Calculated properties

* Al$_3$PAs$_2$ (space group Imm2), -1.5% uniaxial strain along [010]: r2SCAN meta-GGA calculated direct band gap 1.968 eV
* SrAuMnAs$_2$ (space group I$\bar{4}$m2), +1.8% shear strain between [001] and [100]: GGA-PBEsol net magnetization 0.80 μB per atom